Calculated properties

DD-PBE0 run on interstitial H in amorphous In-Sc-O with an In/Sc atomic ratio of 5/1 (remark: a learned potential made the glass; leaves out levels buried in the valence band) finished: σ of the occupied KS level of H over sites, charge -1 = 0.22 eV
HSE run on hydrogen interstitial (H_i) in a-In-Mg-Zn-O with In:Mg:Zn = 3:1:2 (remark: a learned potential made the glass; probably too shallow; leaves out levels buried in the valence band) finished: σ of the occupied KS level of H over sites, charge -1 = 0.13 eV
r²SCAN run on interstitial H in amorphous In-Al-O with an In/Al atomic ratio of 2/1 (remark: a learned potential made the glass; probably too shallow; leaves out levels buried in the valence band) finished: σ of the occupied KS level of H over sites, charge -1 = 0.18 eV